NiFe₈Pt in Cmmm by PBEsol+DMFT -> calculated band gap 0.00 eV
GaSCl in P2₁/m by rev-vdW-DF2 -> atomic volume 24.0 Å³ per atom
MgCd₂Hg₂S₅ in R3m, 4 GPa by GGA-PBEsol -> atomic volume 23.2 Å³ per atom
Mg₄NiPtS₈ in C2/m, uniaxially strained by -1.6% along [100] by r2SCAN meta-GGA -> calculated band gap 0.00 eV